Simulation summary

- normal-density amorphous SiO2 generated by bond switching, one CO molecule, at the bottleneck of one simulation cell, within a ring of 8 Si and 8 O, centered 2.41 Å from the nearest atom of the unperturbed glass, shortest contact C···O 2.49 Å: r2SCAN+rVV10 (remark: the glass is a bond-switching model) length of the hop over the barrier 4.1 Å, largest net move of an atom of the glass in the hop over the barrier 0.3 Å, barrier of that single hop from its shallower side (at coarser settings) 0.35 eV, barrier of that single hop from its deeper side (at coarser settings) 0.38 eV